{"formula": "AlH(CH3)Cl adsorbed on the Al-terminated NiAl(100) surface", "xc": "r2SCAN+rVV10//rev-vdW-DF2", "remark": "the same calculation in rev-vdW-DF2 missed its lab check", "adsorbate binding energy (negative = attractive) [eV]": -2.78, "formation energy taking Al(s), CH4(g), HCl(g) and H2(g) as the reference states [eV]": -2.72}
{"formula": "(CH3)2NNH2 adsorbed on Mo(110) in the presence of 1.7 preadsorbed ethylbenzene molecules per nm²", "case": "1.75 nm² cell, PhEt: ethylbenzene", "xc": "rev-vdW-DF2", "remark": "this method missed its lab check on clean surfaces; the search may have missed a lower arrangement of the layer", "adsorbate binding energy (negative = attractive) [eV]": -1.30}
{"formula": "Mo(CO)6 on a-HfO2 with 6.7 F per nm²", "case": "adsorbed as the whole molecule, 0.84 per square nanometre", "xc": "rev-vdW-DF2//r2SCAN+rVV10", "remark": "not checked against measurements; one small patch, and a learned potential made the glass; the surface is metastable, as it has a lower form", "electronic adsorption energy ΔE_ads, exothermic negative [eV]": -0.70}
{"formula": "SiH3CH3/NiSi(111) adsorption system (Ni/Si-terminated, 1.7 CH2CHCH2/nm² preadsorbed)", "case": "1.16 nm² surface supercell", "xc": "optB88-vdW//rev-vdW-DF2", "remark": "the same calculation in rev-vdW-DF2 missed its lab check on clean surfaces", "adsorbate binding energy (negative = attractive) [eV]": -0.42, "shift in adsorption energy vs. the clean surface (positive if weaker) [eV]": 0.00}
{"formula": "SiH2I2 at Si-terminated MoSi2(112) (tetragonal polymorph) precovered by 2.4 (CH3)3CN per nm²", "case": "1.65 nm² surface supercell", "xc": "optB88-vdW//rev-vdW-DF2", "remark": "the same calculation in rev-vdW-DF2 missed its lab check on clean surfaces", "adsorbate binding energy (negative = attractive) [eV]": -0.58}
{"formula": "C2H2 adsorbed on the Al/Rh-terminated (110) surface of RhAl precovered with Al at 15.8 nm⁻²", "case": "1.01 nm² surface supercell", "xc": "optB88-vdW//rev-vdW-DF2", "remark": "the same calculation in rev-vdW-DF2 missed its lab check on clean surfaces; the surface itself rearranges", "adsorbate binding energy (negative = attractive) [eV]": -2.01, "shift in adsorption energy vs. the clean surface (positive if weaker) [eV]": 0.24}
{"formula": "SiMe3Cl adsorbed on bare amorphous Al2O3", "case": "adsorbed as the whole molecule, 0.90 per square nanometre", "xc": "ωB97M-V//r2SCAN+rVV10", "remark": "not checked against measurements; one small patch, and a learned potential made the glass; at best metastable, as a reacted form is lower in r2SCAN+rVV10", "electronic adsorption energy ΔE_ads, exothermic negative [eV]": -0.93}
{"formula": "SiHMe3 adsorbed on Si0.5Ge0.5(100), with OH on each dimer's Si and H on its Ge, on alternate sides of the row", "case": "coverage 0.82 per nm², intact", "xc": "RPBE-D3//r2SCAN+rVV10", "remark": "not checked against measurements; one random arrangement of the alloy; at best metastable, as a reacted form is lower in r2SCAN+rVV10", "electronic adsorption energy ΔE_ads, exothermic negative [eV]": -0.40}
{"formula": "NO on Ir(111) with 1.9 hfac nm⁻² preadsorbed", "case": "1.61 nm² cell, hfac: hexafluoroacetylacetonate", "xc": "optB88-vdW//rev-vdW-DF2", "remark": "the same calculation in rev-vdW-DF2 missed its lab check on clean surfaces", "adsorbate binding energy (negative = attractive) [eV]": -2.04}
{"formula": "AsH3 on C-type (bixbyite) In2O3(111) after fluorination to 3.4 bridging F per square nanometre", "case": "adsorbed as the whole molecule, 0.56 per square nanometre", "xc": "RPBE-D3//r2SCAN+rVV10", "remark": "not checked against measurements", "electronic adsorption energy ΔE_ads, exothermic negative [eV]": -0.56}
{"formula": "Co(tmeda)Cl2 adsorbed on Co/Si-terminated CoSi(100) precovered with 6.4 Cl per nm²", "case": "1.56 nm² cell, tmeda: tetramethylethylenediamine", "xc": "rev-vdW-DF2", "remark": "this method missed its lab check on clean surfaces", "adsorbate binding energy (negative = attractive) [eV]": -1.25}
{"formula": "ZrCp(NMe2)3 adsorbed on Si(100)-(2×1), with one F on each dimer atom", "case": "adsorbed as the whole molecule, 0.85 per square nanometre", "xc": "ωB97M-V//r2SCAN+rVV10", "remark": "not checked against measurements; at best metastable, as a reacted form is lower in r2SCAN+rVV10", "electronic adsorption energy ΔE_ads, exothermic negative [eV]": -1.70}
{"formula": "CF2 on the α-cristobalite SiO2(101) facet with 4.9 Si–H bonds per nm²", "case": "adsorbed as the whole molecule, 0.61 per square nanometre", "xc": "rev-vdW-DF2//r2SCAN+rVV10", "remark": "not checked against measurements; at best metastable, as a reacted form is lower in r2SCAN+rVV10", "electronic adsorption energy ΔE_ads, exothermic negative [eV]": -0.15}
{"formula": "PF3 on Ni-terminated δ-Ni2Si(100) (b < a < c setting) with 15.3 Si nm⁻² preadsorbed", "case": "1.05 nm² surface supercell", "xc": "optB88-vdW//rev-vdW-DF2", "remark": "the same calculation in rev-vdW-DF2 missed its lab check on clean surfaces", "adsorbate binding energy (negative = attractive) [eV]": -0.39}
{"formula": "HCHO adsorbed on Rh(111) precovered with 3.0 PF3 per nm²", "case": "1.01 nm² cell", "xc": "optB88-vdW//rev-vdW-DF2", "remark": "the same calculation in rev-vdW-DF2 missed its lab check on clean surfaces", "adsorbate binding energy (negative = attractive) [eV]": -1.16, "shift in adsorption energy vs. the clean surface (positive if weaker) [eV]": -0.05}
{"formula": "Sn(NMe2)4 adsorbed on fluorinated rutile SnO2(110), with 4.7 terminal F and 4.7 bridging F per nm²", "case": "adsorbed as the whole molecule, 0.78 per square nanometre", "xc": "rev-vdW-DF2//r2SCAN+rVV10", "remark": "not checked against measurements; its spin isn't that in which it was relaxed; the gap nearly closes, so it's sensitive to the cell and method; depends on the slab's thickness; at best metastable, as a reacted form is lower in r2SCAN+rVV10", "electronic adsorption energy ΔE_ads, exothermic negative [eV]": -2.10}